Calculated properties

wurtzite GaAs (P63mc), +2% biaxial strain in the (10-10) plane
functional: GFN1-xTB (tight binding)
E_strain: 6.591 meV atom⁻¹
half-trace of the in-plane stress tensor (compression negative): 2.136 GPa